Simulation summary

With revPBE+D3(BJ), we obtain for a (001)-oriented surface of diamond-cubic germanium [Fd-3m] (film thickness: 7.1 Å, termination: H) an ionization potential (IP) of 4.85 eV.

Calculations on anatase iridium oxide with r2SCAN+D3(BJ) yield a D(E) averaged from about 0.2 eV below to about 0.2 eV above E<sub>F</sub> of 0.568 states/eV per atom.

Calculations on a manganese-on-copper substitution (Mn<sub>Cu</sub>) (next to 2 Al, 4 Co and 8 Cu) in AlCu<sub>2</sub>Co [P4mm] (substituted fraction x = 1/16) with DFT-PBEsol yield a substitutional energy of 0.06 eV.

With HSE03, we obtain for a (100)-oriented surface of orthorhombic magnesium germanium nitride (13.8 Å thick layer) an ionization potential (IP) of 5.49 eV.

Calculations on ordered ZrSi<sub>0.5</sub>Ge<sub>1.5</sub> [Cm] with MACE-MPA-0 (machine-learned potential) yield a mixing energy relative to ZrGe<sub>2</sub> and ZrSi<sub>2</sub> in the Cmcm structure of 12.52 meV/atom.

Calculations on a sheet of MnBi2Se2Te2 [R3m] (1 layer) with vdW-DF yield a maximum spin magnetic moment on a single atom of 4.482 μ_B.

Calculations on Al<sub>2</sub>Ti [P2<sub>1</sub>/m] with DFT-r2SCAN yield a D(E) averaged from about 0.4 eV below to about 0.4 eV above E<sub>F</sub> of 0.637 states/eV per atom.

Calculations on a neutral Si vacancy (site 2 of 2) in NbSi2C3 [P3m1] (24-atom cell, from the pure elements) with MS2 (remark: doubtful: it includes the strain energy of another functional's geometry) yield a defect formation energy of 4.94 eV.

Calculations on ZrN [P63/mmc] with DFT (LDA) yield a D(E) averaged from about 0.2 eV below to about 0.2 eV above E<sub>F</sub> of 0.256 states/eV per atom.

Calculations on the (100) surface of CoFe [Cmmm] (5.6 Å film) with PET-OMat-S (machine-learned potential) yield a surface energy γ of 2.65 J m⁻².

With DFT (LDA), we obtain for a sheet of SnGeBi4Te8 [C2/m] (1 layer) a calculated minimum direct band gap of 0.962 eV.

Calculations on a (100)-oriented surface of Sn<sub>2</sub>Cu<sub>2</sub>La [P4/nmm] (6.8 Å thick layer) with DFT-r2SCAN (remark: doubtful) yield a D(E) averaged from about 0.2 eV below to about 0.2 eV above E<sub>F</sub> of 0.482 states/eV per atom.